First-principles data

r²SCAN run on Ga2Al3Sb5 in I-4m2, (100) surface, 8.7 Å film finished: calculated minimum direct band gap = 1.068 eV
HSE06 run on CuRh₅Sc₂B₂ in #127, neutral Cu-on-Rh antisite (Cu(Rh)) (4-fold site), 40-atom supercell, referenced to the pure elements (remark: doubtful: it includes the strain energy of another functional's geometry) finished: E_f = 1.56 eV
LDA run on SrPdMnGe2 in I-4m2, neutral Mn-on-Pd antisite, 25-atom cell, from the pure elements (remark: doubtful: it includes the strain energy of another functional's geometry) finished: E_f = 2.04 eV
HSEsol run on SrAuCuGe2 in I-4m2, (100) surface, 10.9 Å film (remark: doubtful: it includes the strain energy of another functional's geometry) finished: surface energy = 1.06 J m-2
r²SCAN run on LaTaN2O in Pmc21 finished: cell length a = 4.084 Å, cell parameter along the b axis = 5.685 Å, cell length c = 5.744 Å
r²SCAN run on Ni₅Pd in #187, (112̄0) slab, 7.6 Å thick film finished: average distance from each atom to its closest neighbor = 2.386 Å, separation of the film's two opposite outermost atomic planes = 7.019 Å, shortest interatomic distance = 2.315 Å
PBEsol run on SnCo₂Fe₄Si in #115, Ru-on-Fe substitution (Ru(Fe)) (13-fold site), substitution level 1/16 finished: DOS within ~0.4 eV of EF = 0.734 states/eV per atom, spin polarization near EF = -18.94 %, total spin magnetic moment of the cell = 39.72 μ_B, largest atomic spin magnetic moment = 2.800 μ_B
PBEsol run on Mg2Mo3O8 in P63mc, Cd substituting for Mg (6-fold site), 1 in 4 (remark: doubtful: a label or description may not fit the structure that was computed) finished: DOS within ~0.4 eV of EF = 0.091 states/eV per atom
PBEsol run on TiAl3-type InPd₃ in #139, Zr-on-In substitution (Zr(In)), substitution level 1/8 finished: DOS within ~0.4 eV of EF = 0.503 states/eV per atom
PET-MAD-S 1.6 (machine-learned potential) run on AuPd₅Mg₂Ca₄As₈ in #38, near configuration finished: defect–defect interaction energy (negative if attractive) = 0.021 eV
PET-MAD-S 1.6 (machine-learned potential) run on SnHfS₂ in #166 finished: bulk modulus = 52 GPa
r²SCAN run on Zn₂IrMg in #139 finished: cell length a = 3.806 Å, cell length c = 7.897 Å, mass per unit volume = 10.09 g/cm3, average distance from each atom to its closest neighbor = 2.691 Å, shortest interatomic distance = 2.691 Å